{"formula": "bilayer of α-In2Se3-type In2Te3 (fourfold side down) sliding from AbBcA BaAcB to AbBcA CbBaC stacking", "case": "stacking sequence read from the bottom up, capital letters denote anions", "xc": "optB86b-vdW", "remark": "not checked against measurements; rough, as the gap is nearly or fully closed; a layer's own planes slip at some shifts, so it may keep its form only by symmetry; sensitive to the choice of valence shells", "interlayer binding energy (in AbBcA CbBaC stacking) [meV/Å²]": 20.02, "peak interlayer shear stress (out of AbBcA CbBaC stacking) [MPa]": 403}
{"formula": "HfO₂ in the polar orthorhombic Pca2_1 structure with Al replacing 3.12% and Y replacing 3.12% of the cations, charge-balanced by vacancies on 1.56% of the O sites", "case": "zero stress, single Hf₃₀AlYO₆₃ SQS, single domain, axis 1 ∥ long axis, axis 3 ∥ P (fluorite reference)", "xc": "PBEsol", "remark": "not checked against measurements", "elastic constant C44 [GPa]": 82, "elastic constant C55 [GPa]": 77, "elastic constant C66 [GPa]": 117}
{"formula": "4H-SiC(0001):H (1 ML H on the top Si layer) after substitution of 1.0 H nm⁻² by Br", "case": "reaction H(surface) + 1/2 Br2(g) → Br(surface) + 1/2 H2(g), surface area of 0.98 nm² per cell", "xc": "rev-vdW-DF2//r2SCAN+rVV10", "remark": "r2SCAN+rVV10 missed its lab check on metals; on the hexagonally stacked one of this polytype's two terraces", "mean reaction energy (from zero up to this coverage) [eV]": -1.36}
{"formula": "zircon-type hafnium orthosilicate", "case": "N on the O site adjacent to Ti on the Hf site, lowest-energy structure taken separately for each charge", "xc": "r2SCAN", "remark": "not checked against measurements", "lowest principal value of the elastic dipole (positive if it expands the crystal) (charge +1, Fermi level at the valence band top) [eV]": -9.6, "middle principal value of the elastic dipole (positive if it expands the crystal) (charge +1, Fermi level at the valence band top) [eV]": -3.4, "highest principal value of the elastic dipole (positive if it expands the crystal) (charge +1, Fermi level at the valence band top) [eV]": 1.1}
{"formula": "the reaction SiH2I2* → SiHI2* + H* on Ru/Si-terminated CsCl-type RuSi(110) precovered with 3.1 PF3 per nm²", "case": "0.97 nm² cell", "xc": "rev-vdW-DF2", "Si-H distance in the transition state (breaking bond) [Å]": 2.11, "magnitude of the transition state's imaginary frequency (rigid slab) [cm-1]": 271, "net Bader charge on the adsorbate in the transition state [e]": 0.13, "zero-point correction to the forward barrier [eV]": -0.04}
{"formula": "gaseous NiH2", "case": "name: nickel dihydride", "xc": "binary-encounter-Bethe (BEB) theory on G0W0 levels//ωB97X-D3(BJ)", "remark": "not checked against measurements; a ground state's spin is unsure", "total electron-impact ionization cross section at 70 eV [Å²]": 4.32, "total electron-impact ionization cross section at 100 eV [Å²]": 4.45, "total electron-impact ionization cross section at 200 eV [Å²]": 4.06, "total electron-impact ionization cross section at 500 eV [Å²]": 2.80, "total electron-impact ionization cross section at 1000 eV [Å²]": 1.84}
{"formula": "pristine amorphous HfO₂ surface", "case": "etch step SF6(g) → F (on 1 Hf) + SF5 (on 1 Hf and 1 O) (SF6 breaking its S-F bond), surface area of 1.19 nm² per cell", "xc": "r2SCAN+rVV10", "remark": "one patch of a glass that a learned potential made", "zero-point correction to the activation barrier (from the adsorbed state) [eV]": -0.12, "zero-point correction to the transition-state energy (relative to the separated reactants) [eV]": -0.10, "zero-point correction to the adsorption energy before reaction [eV]": 0.02, "zero-point correction to the reaction energy (from the separated reactants to the product) [eV]": 0.02}
{"formula": "sapphire (aluminium oxide)", "case": "Hf on the Al site adjacent to the O vacancy, charge -3, atom: O with 2 Al at 1.74 to 1.80 Å and 1 Hf at 2.17 Å, 2.2 Å from the defect", "xc": "PBEsol ΔSCF on r2SCAN geometries", "remark": "such values missed their lab check", "core-level O 1s binding-energy shift (relative to the perfect crystal) [eV]": -2.34}
{"formula": "atomic H coadsorbed with 23.6 preadsorbed B atoms per nm² on Ru(0001)", "case": "in-plane cell area 1.02 nm²", "xc": "optB88-vdW//rev-vdW-DF2", "remark": "the same calculation in rev-vdW-DF2 missed its lab check on clean surfaces; the layer has a lower arrangement that the search missed; the search may have missed a lower arrangement of the layer", "formation energy (against H2(g)) [eV]": -0.56, "change in adsorption energy from the clean surface (positive if weaker) [eV]": 0.00}
{"formula": "RhF₆(ad) → RhF₅(ad) + F(ad) on Al/Rh-terminated RhAl(110) precovered with 15.8 × 10¹⁴ Al atoms/cm²", "case": "in-plane cell area 1.01 nm²", "xc": "optB88-vdW//rev-vdW-DF2", "remark": "the same calculation in rev-vdW-DF2 missed its lab check on clean surfaces' barriers; the surface itself rearranges; only an estimate, as no saddle converged; a reactant or product has no intact minimum", "energy of the transition state relative to the gas-phase reactant [eV]": -9.91}
{"formula": "zinc-blende aluminium phosphide", "sg": "F4̄3m", "case": "Br on the P site", "xc": "r2SCAN with HSE06 band edges", "remark": "a further charge may be stable", "highest stable charge [e]": 2, "lowest stable charge [e]": 0.00}
{"formula": "single H₂O (molecular or dissociated into 2 OH) in a-InGaO (In:Ga = 2:1)", "xc": "HISS", "remark": "a learned potential made the glass; not checked against measurements, and a related check on crystals missed", "standard deviation over sites beside voids of the energy as two hydroxyls less that as the whole molecule [eV]": 0.47}